At the r2SCAN ΔSCF on r2SCAN+rVV10 geometries level, an N atom (in a molecule with no bond to the surface; bonded to 2 C and Hf; accepting an H bond from O; one of 3 alike) of intact adsorbed HfCp(NMe2)3 on SiO2(101) (α-cristobalite, single SiOH: 4.9 nm⁻²) (coverage 0.61 per nm²) (remark: not checked against measurements) shows a nitrogen 1s binding energy relative to that of N bonded to 2 C and one Hf in cyclopentadienyl tris(dimethylamino)hafnium vapour of 0.91 eV, an initial-state contribution to ΔEB(N 1s), referenced to the N site with one Hf and 2 C neighbors in Hf(C5H5)(NMe2)3(g) of 1.44 eV and a final-state contribution to the N 1s core-level shift relative to N bonded to 2 C and Hf in gas-phase HfCp(NMe2)3 of -0.53 eV. According to ωB97M-V/SMD//B3LYP-D4, the wet-etch step in which aqueous OH⁻ breaks the Ga-P bond of the GaP cluster model Ga(OH)2(H2O)-PH2 (no further explicit waters, etchant at 1 mol/L, hydrolysis) (remark: this method missed its lab check; includes the metal's uptake of water; the metal may hold too few waters; with so few waters the separated reactants lie too high, so the etchant seems too reactive) has an electronic energy of the reactant complex relative to the isolated reactants of -131.4 kJ mol⁻¹, an electronic energy of the transition state relative to the separated reactants (Ga-O forms, Ga-P breaks and H transfer) of -32.7 kJ/mol and an electronic energy of the product complex relative to the isolated reactants of -128.0 kJ mol⁻¹. According to r2SCAN+rVV10, a single Ga atom on free-standing graphene with a V4 pore formed by removing a C atom together with its three nearest neighbours, 6 rim atoms each capped by one H (where it lands) (remark: this method missed its lab check) has a distance from the sheet's mid-plane of 1.79 angstrom. At the r2SCAN-D4//ωB97X-D3(BJ) level, the gas-phase dissociative electron attachment e⁻ + ReO3F → ReO3 + F⁻ (remark: not checked against measurements) shows a 0 K thermochemical threshold energy of 2.36 eV.